NbB2 in P6/mmm, interstitial Ge (Ge_i) diffusion | r2SCAN | μ(Ge) in the lowest-energy state: 0 μ_B | ground-state relaxation volume: 22.1 Å3 | shortest Ge–B interatomic distance in the most stable configuration: 1.99 Å